DFT results

r²SCAN predicts that Sc2Fe2Ga in Immm has a largest local spin moment inside an integration sphere of 2.20 μB.

r2SCAN+rVV10 gives Ba3LuCrS6 in R-3c a largest local spin moment inside an integration sphere of 2.75 μB, a mean spin-splitting energy over the uppermost 1 eV of the occupied bands of 0.012 eV, an average spin splitting within 1 eV above the conduction band minimum of 0.015 eV and an energy change from the most favourable altermagnetic order to the most favourable competing order of 0.8 meV per magnetic atom.